First-principles data

According to DFT (r2SCAN), glassy Si24.7Al11Y2.3O47.1N14.9 (remark: a learned potential made the glass) has a ΔE_form of -2.498 eV per atom.

At the DFT (r2SCAN) level, glassy Si-Mg-Y-La-O (cation ratio Si:Mg:Y:La = 36:25:24:15) (remark: a learned potential made the glass) shows a ΔE_form of -3.283 eV per atom.

At the r2SCAN+D3 level, amorphous Ge40Te49.2Se10.8 (remark: a learned potential made the glass) shows a ΔE_form of 0.00948 eV per atom.

According to DFT (r2SCAN), glassy Si-Mg-Ta-O (cation ratio Si:Mg:Ta = 58:33:9) (remark: a learned potential made the glass) has a ΔE_form of -2.909 eV per atom.